## gas-phase dissociative ionization e⁻ + Co(MeCp)H → Co(MeCp) + H⁺ + 2 e⁻
r2SCAN-D4//ωB97X-D3(BJ) results
remark: not checked against measurements
thermochemical threshold energy at 0 K: 16.69 eV

## gas-phase dissociative ionization e⁻ + AlMe2(OCH2CF3) → AlMe(OCH2CF3) + CH3⁺ + 2 e⁻
PBE0-D3(BJ)//ωB97X-D3(BJ) results
remark: not checked against measurements
thermochemical threshold energy at 0 K: 13.40 eV

## gas-phase dissociative ionization e⁻ + SbH2(SiMe3) → SbH(SiMe3)⁺ (rearranged) + H + 2 e⁻
ωB97M-V//ωB97X-D3(BJ) results
remark: not checked against measurements
thermochemical threshold energy at 0 K: 10.30 eV

## gas-phase dissociative electron attachment e⁻ + InH(NMe2) → In(NMe2) + H⁻
ωB97M-V//ωB97X-D3(BJ) results
remark: not checked against measurements
thermochemical threshold energy at 0 K: 0.34 eV

## gas-phase ion-pair formation e⁻ + LaCl2(SMe) → LaCl(SMe)⁺ + Cl⁻ + e⁻
r2SCAN-D4//ωB97X-D3(BJ) results
remark: not checked against measurements
thermochemical threshold energy at 0 K: 7.25 eV

## the gas-phase dissociative electron attachment e⁻ + HfCp(OMe)2 → HfCp(OMe) + OCH3⁻
r2SCAN-D4//ωB97X-D3(BJ) results
remark: not checked against measurements
thermochemical threshold energy at 0 K: 3.65 eV

## gas-phase ion-pair formation e⁻ + Si(nPr)Cl2 → SiCl2⁻ + nPr⁺ (rearranged) + e⁻
r2SCAN-D4//ωB97X-D3(BJ) results
remark: not checked against measurements
thermochemical threshold energy at 0 K: 7.89 eV

## the gas-phase dissociative electron attachment e⁻ + SiFClI2 → SiFI2⁻ + Cl
B2GP-PLYP-D3(BJ)//ωB97X-D3(BJ) results
remark: not checked against measurements
thermochemical threshold energy at 0 K: 1.43 eV